Simulation summary

| Formula | Case | Method | Remark | Result |
|---|---|---|---|---|
| migration of atomic nitrogen into the Rh(211) stepped surface | 1.4 N atoms/nm², from its most stable site on the surface to that up to 2.15 Å deep | BEEF-vdW on rescaled rev-vdW-DF2 geometries | the same calculation in rev-vdW-DF2 missed its lab check | effective barrier for the overall process, ZPE not included 1.45 eV |
| hydroxylated monoclinic HfO$_{2}$($\bar{1}$11) with 2.3 terminal OH, 2.3 bridging OH and 2.3 H$_{2}$O per nm² | reaction O-H* + SiH3(NiPr2) → O-SiH3* + HNiPr2 (first ligand exchange), 1.31 nm² cell | ωB97M-V//r²SCAN+rVV10 | r2SCAN+rVV10 missed its lab check on barriers; a higher saddle may lie on the way; the by-product is still bonded; the path ends above the lowest product, and the step's own rise may be far lower | overall energy barrier including desorption (largest rise from any state to a later one) 1.01 eV |
| fluorinated α-Al2O3(0001), with 10.2 F per nm² | ligand transfer F* + Hhfac → hfac* + HF, which hands hfac to a top Al atom (originally bonded to 2 O and 2 F), 1.37 nm² cell | HSE06-D3(BJ)//r²SCAN+rVV10 | r2SCAN+rVV10 missed its lab check on barriers; a more strongly bound state lies off this path; the starting site has a lower form | overall barrier including desorption (largest rise from any state to a later one) 0.77 eV |
| inward C diffusion at the C54 TiSi$_{2}$(131) surface with Si/Ti termination | axes a < b < c, 1.4 C atoms/nm², from its most stable site up to 2.15 Å deep to that 2.15 to 4.3 Å deep | BEEF-vdW on rescaled rev-vdW-DF2 geometries | not checked against measurements; a host atom moved far off its site | effective barrier for the overall process, ZPE not included 1.42 eV |
| inward hopping of B at the Si termination of ZrSi$_{2}$(021) | axes c < a < b, 1.6 B atoms/nm², from its most stable site on the surface to that up to 2.58 Å deep | r²SCAN+rVV10 on rescaled rev-vdW-DF2 geometries | not checked against measurements; the saddle leads to a state with a displaced host atom | effective barrier for the overall process, ZPE not included 1.44 eV |
| inward diffusion of O at the Cu(111) surface | the most weakly bound atom of an adsorbed layer of 5.9 O atoms/nm² (3 per cell), with the others left on the surface, from its most stable site on the surface to that up to 2.15 Å deep | r²SCAN+rVV10 on rescaled rev-vdW-DF2 geometries | not checked against measurements; the saddle leads to a state with another adatom moved | effective barrier for the overall process, ZPE not included 1.14 eV |
| fluorinated wurtzite ZnO(10$\bar{1}$0) with 11.9 F/nm² | ligand transfer F* + TaCl5 → Cl* + TaFCl4, which hands Cl to a top Zn atom (originally bonded to 4 F and 1 O), 1.34 nm² cell | RPBE//r²SCAN+rVV10 | r2SCAN+rVV10 missed its lab check on barriers; a higher saddle may lie on the way; a lower path may exist; a more strongly bound state lies off this path; the surface is metastable, as it has a lower form | overall barrier including desorption (largest rise from any state to a later one) 0.04 eV |
| amorphous AlOF | ligand transfer F* + AlH(CH3)2 → H* + AlF(CH3)2, which hands H to a top Al atom (originally bonded to 4 F and 2 O), 1.39 nm² cell | ωB97M-V//r²SCAN+rVV10 | r2SCAN+rVV10 missed its lab check on barriers; a higher saddle may lie on the way; a lower path may exist; a more strongly bound state lies off this path; one site of one small amorphous model; the barrier may be largely the molecule's release from another site; the ligand ends on another atom; the saddle may be that of another motion; the starting site has a lower form | overall barrier including desorption (largest rise from any state to a later one) 2.06 eV |